Y2C2N4O (space group C2/c) by MACE-MPA-0 (machine-learned potential) => E_f -1.31 eV per atom